First-principles data

Compound	Space group	Case	Method	Remark	Result
Mg6CdZnS8	Cmmm	-	DFT-LDA	-	mass density 3.535 g cm⁻³; average nearest-neighbor distance 2.551 angstrom; lattice parameter along the a axis 7.279 angstrom; unit-cell edge length b 20.64 angstrom; unit-cell edge length c 3.629 angstrom; ⟨d⟩ from the S site to its 6 NNs 2.574 angstrom
Al3P2As	I-4m2	-	PET-OMAD-S (machine-learned potential)	without LO-TO splitting	highest-frequency Γ mode without LO–TO splitting 431 1/cm
HfTa2Nb2N5	I4mm	-1.6% (001) biaxial strain	MACE-MPA-0 (machine-learned potential)	-	energy difference ΔE with respect to the unstrained lattice 11.34 meV/atom; average of the two in-plane principal stresses (tension taken as positive) -10.62 GPa
Rb2MnGe2O6	C2221	-	PBE+U	-	magnetic moment per atom 0.46 μB/atom